Crystal, Symmetry, Functional, Atomic volume [Å³ per atom]
CdSnS2, P4/mmm, HSEsol, 21.5